Simulation summary

We ran N12-SX on an arsenic dopant on a silicon site (As(Si)) in Co₃Si [P6₃/mmc] (1 in 6) and found that its D(E) averaged from about 0.4 eV below to about 0.4 eV above EF is 0.473 states/eV per atom.

When neutral interstitial indium (Inᵢ) in InCoSb [F4̄3m] (24-atom cell) is calculated with HSE06, the D(E) averaged from about 0.4 eV below to about 0.4 eV above EF is 0.294 states/eV per atom.

When 211 MAX phase Ta₂AlC is calculated with r2SCAN, the D(E) averaged from about 0.4 eV below to about 0.4 eV above EF is 0.302 states/eV per atom.

When Re substituting for Sn in Cu3Sn [P63/mmc] (1 in 6) is calculated with AM05, the D(E) averaged from about 0.4 eV below to about 0.4 eV above EF is 0.387 states/eV per atom.